{"formula": "alpha-GeTe", "sg": "R3m", "case": "+0.75% shear strain between [0001] and [1-100]", "xc": "r²SCAN", "remark": "without LO-TO splitting", "top zone-centre optical mode [cm-1]": 158, "measured": "unstrained GeTe (rhombohedral, R3m): highest zone-centre phonon 140 cm⁻¹ (A1 mode, Raman)"}
{"formula": "BaCd2F6", "sg": "Immm", "xc": "HSE06", "calculated direct gap Eg,dir [eV]": 5.889}
{"formula": "Al2In3P4Sb", "sg": "R3m, #160", "xc": "SevenNet-l3i5 (machine-learned potential)", "lowest Γ-point phonon frequency excluding acoustic modes (imaginary reported as negative) [cm-1]": 32.04}
{"formula": "CdAg6Al", "sg": "P-6m2, #187", "xc": "r²SCAN", "electrical resistivity at 300 K [μΩ·cm]": 6.4}